{"compound": "bare anatase TiO2(101)", "system": "F atom (in C4F6; bonded to C; F-C 1.34 Å; one of 3 alike) of reacted hexafluorobutadiene (rearranged), coverage 0.86 per nm²", "method": "HSE06 ΔSCF on r2SCAN+rVV10 geometries", "remark": "its lab check passed, but had no case like this; other products may be lower", "F 1s binding energy (referenced to the vacuum level of the adsorbate-free surface, calibrated to one measured line) [eV]": 693.55}